Simulation summary

r2SCAN gives V_O with added S near the a-HfO2/a-SiO2 interface (distance from interface 1 into the amorphous HfO2: 1.2 Å) (remark: one site in one model; the defect moves or rebonds away from this site; includes a wider rearrangement of the stack; the same calculation in HSE06 missed its lab check) a (+4/0) charge transition level above the VBM of amorphous HfO2 of 1.27 eV.